Simulation summary

Task: estimate the r²SCAN result for spinel CuRh2Se4.
Answer: Cu 3d partial density of states at the Fermi level per eV per Cu atom 0.54, Rh 4d partial density of states at the Fermi level per eV per Rh atom 0.65 and Se 4p partial density of states at the Fermi level per eV per Se atom 0.83